| Compound | Symmetry | Case | Theory | Result |
|---|---|---|---|---|
| TaPd₂Ni | No. 139 | - | SevenNet-0 (machine-learned potential) | bulk modulus B 197 GPa |
| Sn2Bi2Te3Se3 | Pm | 1 + 1 superlattice | rev-vdW-DF2 | volume per atom 30.4 A^3/atom |